Measurements on NiFe2O4 (Fd-3m) find an ordered moment of 4.73 μB (for Fe, octahedral site, neutron diffraction) and a saturation magnetisation of 0.341 T (spinel, 300 K). spinel NiFe2O4 (space group Fd-3m) was studied in r2SCAN+U, where its maximum on-site magnetic moment equals 4.00 Bohr magnetons and its μ_0M_s equals 0.46 T.